Calculated properties

PtSnSe3 [C2/m, #12], +1.8% shear strain between [100] and [010]; r²SCAN+rVV10; average nearest-neighbor distance ⟨d_NN⟩ 2.487 Å; shortest Se–neighbor distance in the first coordination shell 2.460 Å; longest Se bond length in the first coordination shell 2.586 Å
Mg2Ag3PdAl4 [P1, #1], +0.8% uniaxial strain along [100]; r2SCAN; longest Pd bond length in the first coordination shell 3.055 Å; average lateral strain -0.255 %
Y2Ni2In [Immm, #71]; MACE-MPA-0 (machine-learned potential); mean atomic volume 20.2 Å3/atom
Y6WS12 [R-3], -1.6% biaxial strain in the (0001) plane; r2SCAN; calculated bandgap energy 0.81 eV
C10H10Cl6IN2P [C2/m, #12]; r²SCAN+D4 (remark: doubtful); orientationally averaged effective hole mass (harmonic average) 2.016 m_e
SnBr2 [Pnma, #62], -3% uniaxial strain along [001]; LDA (remark: doubtful); orientationally averaged effective hole mass (harmonic average) 0.565 m_e
In2NP [R3m, #160]; r2SCAN; DOS within ~0.2 eV of E_F 0.098 states/eV per atom
ZnTe [P6_3/mmc, #194], at 4 GPa; r2SCAN; lattice constant a 4.415 Å; unit cell dimension c 6.343 Å; volumetric mass density 5.987 g/cm^3; average nearest-neighbor distance ⟨d_NN⟩ 2.549 Å; vs observed: ZnTe (cubic, F-43m) at ambient pressure: density 5.636 g/cm³ (single crystal, 298 K)